Calculated properties

amorphous Si3N4 with 4.3 NH2 and 4.3 NH per nm², bis(ethylcyclopentadienyl)ruthenium adsorbed on a full inhibitor layer of benzoic acid (bound by PhCOOH + NH2* → C7H5O2* + NH3; 4.3 per nm²), less one molecule per cell,, 1.16 nm² cell, gas at 10 Pa
functional: transition-state theory on ωB97M-V//r2SCAN+rVV10
remark: not checked against measurements; one patch of a glass that a learned potential made; the slab has a lower form; with estimated vibrations
lg θ$_{eq}$ for molecular adsorption at 250 °C, with no reactions considered: -5.5

amorphous HfO2 with 6.7 OH per nm², MoCl5 adsorbed on a full inhibitor layer of ethanol (bound by EtOH + OH* → C2H5O* + H2O; 5.9 per nm²), 1.19 nm² cell, gas at 10 Pa
functional: transition-state theory on HSE06-D3(BJ)//r2SCAN+rVV10
remark: not checked against measurements; its electronic state is in doubt; one patch of a glass that a learned potential made; with estimated vibrations
lg θ$_{eq}$ for molecular adsorption at 400 °C, with no reactions considered: -7.8